ZnBeNi2 (space group #225) / r2SCAN / ΔE_f -0.26 eV per atom
ScMn3RbTe5 (space group #4) / r2SCAN+rVV10 / ΔE_f -0.88 eV per atom
tetragonal thallium monoselenide / HSEsol / ΔE_f -0.33 eV per atom; vs measured: formation enthalpy = -61.3 kJ/mol, or -0.318 eV/atom (298 K)
WMn2O6 (space group #149) / r2SCAN+U / ΔE_f -2.07 eV per atom
NaPH2 (space group P21/m) / r2SCAN / ΔE_f -0.26 eV per atom
2H-moly disulfide / r2SCAN+D4 / ΔE_f -1.00 eV per atom; vs measured: formation enthalpy = -275.4 kJ/mol, or -0.9514 eV/atom (298 K)
Na2MgSe2 (space group C2/m) / HSE06 / ΔE_f -1.29 eV per atom
Ni3CdB (space group Pm-3m) / r2SCAN / ΔE_f -0.10 eV per atom